r2SCAN+rVV10 predicts that Ba2NiNpS5 (Cmc21) has a nearest neighbours (Ni–S) of 2.24 Å, a nearest neighbours (Np–S) of 2.61 Å and a nearest neighbours (Ba–S) of 3.07 Å. r2SCAN gives rhombohedral Pt-Au-Sn compound Pt₂AuSn₄ (R3̄m, rhombohedral) a bulk modulus of 105 GPa. r2SCAN predicts that monoclinic strontium calcium cobalt nitride (SrCaCoN₂) (C2/m, monoclinic) has a volume of 17.1 Å³ per atom. r2SCAN gives tetragonal La-Rh-Cu-Ga compound La₂Rh₄CuGa₃ (P4̄m2, tetragonal) a colour CIELAB (L*) of 80, a colour CIELAB (a*) of -1, a colour CIELAB (b*) of 5 and a colour CIELAB (C*) of 5. r2SCAN gives tetragonal Ni-Pt compound Ni₅Pt₃ (P4/mmm, tetragonal) (remark: metallic, and in good metals electrons carry most of the heat) an electronic thermal conductivity by Wiedemann Franz at 300 K (PBEsol) of 170 W/(m K), a bulk over shear modulus of 2.42, a longitudinal sound speed of 4.92 km/s, a transverse sound speed of 2.54 km/s, a mean sound speed of 2.84 km/s, a Debye temperature of 365 K and a minimum lattice thermal conductivity of 1.0 W/(m K). r2SCAN+rVV10 shifted to the HSE06 gap predicts that monoclinic C₁₄H₁₄N₄S₄ (C2/c, monoclinic) has an onset of direct absorption at 1 per μm of 4.26 eV, a calculated onset above band gap of 0.01 eV, an onset of direct absorption at 10 per μm of 4.40 eV, a direct absorption at 589 nm of 0.00 per μm and an efficiency of an ideal solar cell 0.5 μm thick by direct absorption of 0.0 %. r2SCAN+rVV10 predicts that orthorhombic rubidium thallium chloride (Rb₂TlCl₃) (Immm, orthorhombic) has a gap slope with pressure of -43.4 meV/GPa, a calculated gap slope with log volume of 0.89 eV, a calculated least direct gap slope with log volume of 0.76 eV and a hydrostatic bulk modulus of 20.6 GPa. r2SCAN predicts that Sn-119 Moessbauer spectrometry of monoclinic Ba-Ag-Sn compound Ba₂AgSn (P2₁/m, monoclinic) has an isomer shift against CaSnO3 or SnO2 (Sn) of 1.96 mm/s, a quadrupole splitting (Sn) of 0.66 mm/s, a field gradient Vzz (Sn) of -7.82 ×10²¹ V/m² and a field gradient's asymmetry (Sn) of 0.31. r2SCAN gives AlAs3O9 (Cc) a volume of 13.0 Å³ per atom. r2SCAN+rVV10 gives orthorhombic strontium gallium arsenide (SrGaAs) (Pnma, orthorhombic) a field gradient Vzz (Sr) of 4.15 ×10²¹ V/m², a field gradient's asymmetry (Sr) of 0.02, a quadrupole coupling size (Sr) of 30.6 MHz, a highest NQR line (Sr) of 5.10 MHz, a field gradient Vzz (Ga) of 6.47 ×10²¹ V/m² and a field gradient's asymmetry (Ga) of 0.42. HSE06 predicts that monoclinic Co-Ni-Pd compound Co₂NiPd₆ (C2/m, monoclinic) has a calculated band gap of 0.00 eV. HSE06 predicts that monoclinic manganese zirconium oxide (Mn₂ZrO₆) (C2/m, monoclinic) has a sizes of the largest moments within atomic spheres (Mn) of 2.55 μB.